compound & symmetry & system & method & remark & ²⁹Si A-tensor principal component of least magnitude [MHz] & ²⁹Si principal hyperfine coupling constant (intermediate in magnitude) [MHz] & largest-magnitude principal component of A(²⁹Si) [MHz] \\
\hline
4H-silicon carbide & P6$_3$mc & rhodium interstitial, 4H polytype, charge +2, spin 1/2, about Cs symmetry, nucleus: Si with 4 C at 1.86 to 1.88 Å, 4.05 Å from the atom with the most spin & hybrid DFT (HSE06) & the isotropic part lacks core polarization & -48.9 & -49.1 & -72.2 \\